r2SCAN meta-GGA predicts that BaAgGaSn2 [I-4m2] has a Ba 5d partial density of states at the Fermi level per eV per Ba atom of 0.18, an Ag 4d partial density of states at the Fermi level per eV per Ag atom of 0.044, a Ga 4s partial density of states at the Fermi level per eV per Ga atom of 0.11, a Ga 4p partial density of states at the Fermi level per eV per Ga atom of 0.16, a Sn 5s partial density of states at the Fermi level per eV per Sn atom of 0.030 and a Sn 5p partial density of states at the Fermi level per eV per Sn atom of 0.29.
r2SCAN+rVV10 predicts that Ba6In2OF [Fm-3m] has a Ba 5d partial density of states at the Fermi level per eV per Ba atom of 0.77, an In 5s partial density of states at the Fermi level per eV per In atom of 0.018, an In 5p partial density of states at the Fermi level per eV per In atom of 1.82, an O 2p partial density of states at the Fermi level per eV per O atom of 0.010 and a F 2p partial density of states at the Fermi level per eV per F atom of 0.003.
r2SCAN meta-GGA predicts that NbNi9In2 [P4/mmm] has a Nb 4d partial density of states at the Fermi level per eV per Nb atom of 0.17, a Ni 3d partial density of states at the Fermi level per eV per Ni atom of 0.63, an In 5s partial density of states at the Fermi level per eV per In atom of 0.047 and an In 5p partial density of states at the Fermi level per eV per In atom of 0.093.
r2SCAN meta-GGA gives Ta2Nb [I4/mmm] a Ta 5d partial density of states at the Fermi level per eV per Ta atom of 1.09 and a Nb 4d partial density of states at the Fermi level per eV per Nb atom of 1.12.
r2SCAN meta-GGA predicts that U2Ni21B6 [Fm-3m] has a U 6d partial density of states at the Fermi level per eV per U atom of 0.42, a U 5f partial density of states at the Fermi level per eV per U atom of 2.33, a Ni 3d partial density of states at the Fermi level per eV per Ni atom of 0.63 and a B 2p partial density of states at the Fermi level per eV per B atom of 0.30.
r2SCAN meta-GGA predicts that Pd4GaSn2 [P1] has a Pd 4d partial density of states at the Fermi level per eV per Pd atom of 0.18, a Ga 4s partial density of states at the Fermi level per eV per Ga atom of 0.076, a Ga 4p partial density of states at the Fermi level per eV per Ga atom of 0.23, a Sn 5s partial density of states at the Fermi level per eV per Sn atom of 0.077 and a Sn 5p partial density of states at the Fermi level per eV per Sn atom of 0.33.
r2SCAN meta-GGA gives Ba3Pd3Sn2 [Pnma] a Ba 5d partial density of states at the Fermi level per eV per Ba atom of 0.50, a Pd 4d partial density of states at the Fermi level per eV per Pd atom of 0.16, a Sn 5s partial density of states at the Fermi level per eV per Sn atom of 0.026 and a Sn 5p partial density of states at the Fermi level per eV per Sn atom of 0.52.
r2SCAN meta-GGA gives SrSc(PO4)2 [C2/m] a Sr 4d partial density of states at the Fermi level per eV per Sr atom of 0.024, a Sc 3d partial density of states at the Fermi level per eV per Sc atom of 0.026, a P 3p partial density of states at the Fermi level per eV per P atom of 0.004 and an O 2p partial density of states at the Fermi level per eV per O atom of 0.42.